First-principles data

Compound; Space group; System; Theory; Result
CuNbO₃; C2/m, monoclinic; uniaxial [100] strain of +4.5%, laterally clamped; HSE06; "mean distance to the closest neighbouring atom 1.855 Å; shortest O–neighbor distance in the first coordination shell 1.771 Å; longest O–neighbour distance in the first coordination sphere 2.083 Å"
HfZrSnS₆; R-3, rhombohedral; at the lattice parameters of HfZrSnSe₆; r²SCAN+D3(BJ); "mean distance to the closest neighbouring atom 2.588 Å; mean bond length between the S site and its 3 nearest neighbours 2.594 Å"
Ta₇V; Pmmm, orthorhombic; +1.6% (100) biaxial strain, out-of-plane dimension fixed; r2SCAN; "mean distance to the closest neighbouring atom 2.820 Å; shortest V–neighbor distance in the first coordination shell 2.761 Å; longest V–neighbour distance in the first coordination sphere 2.870 Å"
RbZnBi; P4/nmm; on the lattice of KZnBi; r2SCAN; "mean distance to the closest neighbouring atom 3.088 Å; mean bond length between the Rb site and its 9 nearest neighbours 3.635 Å"
C₆H₁₀S₂; P2₁/c, monoclinic; +1.5% (001) biaxial strain, out-of-plane dimension fixed; HSE06+D3; "mean distance to the closest neighbouring atom 1.169 Å; shortest C–neighbor distance in the first coordination shell 1.082 Å; longest C–neighbour distance in the first coordination sphere 1.096 Å"
Ni₅Co₂SiGe₃; P3m1, trigonal; +3.6% shear, axes [1-100] and [11-20]; r2SCAN; "mean distance to the closest neighbouring atom 2.312 Å; shortest Co–neighbor distance in the first coordination shell 2.245 Å; longest Co–neighbour distance in the first coordination sphere 2.678 Å"
Zn2TiO4; P4322; +1.5% biaxial strain in the (001) plane, other dimensions held; HSE06; "mean distance to the closest neighbouring atom 1.966 Å; shortest Zn–neighbor distance in the first coordination shell 2.011 Å; longest Zn–neighbour distance in the first coordination sphere 2.193 Å"
NiCl₂; P2₁/c, monoclinic; at the lattice parameters of PdCl₂; r²SCAN+rVV10; "mean distance to the closest neighbouring atom 2.233 Å; mean bond length between the Ni site and its 4 nearest neighbours 2.234 Å"
ScAuSnS3; Cmcm; on the lattice of YAuSnS3; r2SCAN; "mean distance to the closest neighbouring atom 2.512 Å; mean bond length between the Sc site and its 6 nearest neighbours 2.663 Å"
PdZrF₆; I4/m, tetragonal; at the lattice parameters of CuZrF₆; r2SCAN; "mean distance to the closest neighbouring atom 2.002 Å; mean bond length between the Pd site and its 6 nearest neighbours 2.109 Å"
Cs2Eu2PAs; P4mm; on the lattice of Cs2Ca2PAs; PBEsol; "mean distance to the closest neighbouring atom 3.130 Å; mean bond length between the Eu site and its 4 nearest neighbours 2.956 Å"
Lu₄BiSbS₄; P4/mmm, tetragonal; at the lattice parameters of Gd₄BiSbS₄; PBEsol; "mean distance to the closest neighbouring atom 2.821 Å; mean bond length between the Lu site and its 4 nearest neighbours 2.603 Å"